DFT results

optPBE-vdW predicts that Si2Te3S [Cm] has a volume of 34.7 Å³/atom.

r2SCAN gives ordered YNi2SiAs0.5P0.5 [Amm2] a formation enthalpy of -0.96 eV/atom.

MACE-MPA-0 (machine-learned potential) gives NaZnCdGaO4 [I-4] a bulk modulus B_0 of 94 GPa.

r2SCAN gives TiIrGe [F-43m] a density of states within about 0.2 eV of the Fermi energy of 1.425 states/eV per atom, an average v_F of 2.346 10⁵ m/s, an unscreened plasma energy averaged over polarisation directions of 3.942 eV and a ρ × λ (directional average) of 8.800 10⁻¹⁶ Ω m².

mBEEF predicts that ordered In0.25Ga0.5Al0.25Sb0.5As0.5 [Cm] (uniaxially strained by -3% along [001], zero transverse strain) has a calculated bandgap energy of 0.56 eV.

rSCAN gives SrCO3 [Imm2] an electron band mass of 0.60 m_0.

WC gives ordered Cs0.5Rb1.5S [P-4m2] a Debye temperature (elastic) of 148.8 K.

HSE06 predicts that MgLu3O [Pm-3m] ((111)-plane biaxial strain: +2%) has a volume of 21.7 Å³/atom.

PET-OMat-S+D3(BJ) (machine-learned potential) gives GaTeH [P1] a volume of 24.7 Å³/atom.

HSE06 predicts that InTiZnGa [Pmmm] has a volume of 16.8 Å³/atom.

r2SCAN predicts that CaBiBS4 [C2/m] has an average high-frequency dielectric constant of 5.627 and a mean long-wavelength refractive index of 2.372.

r2SCAN gives CsAuZnSe2 [Cmme] (+3.38% shear deformation between [001] and [100]) a mean distance to the closest neighbouring atom of 2.715 Å, a min. Cs–1NN distance of 3.752 Å and a longest center-to-vertex distance in the Cs coordination polyhedron of 3.829 Å.

r2SCAN predicts that Ba2Pt [R-3m] has a unit-cell edge length a of 4.589 Å, a length of lattice vector c of 22.70 Å and a volumetric mass density of 5.652 g/cc.

PBEsol gives K2Li4BiAs [Pmm2] a volume of 25.6 Å³/atom.

r2SCAN gives Sr2AgSi [Amm2] a volumetric mass density of 4.275 g/cc, a mean distance to the closest neighbouring atom of 2.886 Å, a unit-cell edge length a of 4.618 Å, a lattice parameter b of 4.820 Å, a length of lattice vector c of 10.86 Å and a mean Ag-site bond distance (CN = 2) of 2.567 Å.

BEEF-vdW predicts that Ba3PtO4 [I4/mmm] ((001)-plane biaxial strain: -1%) has an energy relative to the unstrained structure of 3.518 meV/atom and a ⟨σ_∥⟩ (tension positive) of -2.882 GPa.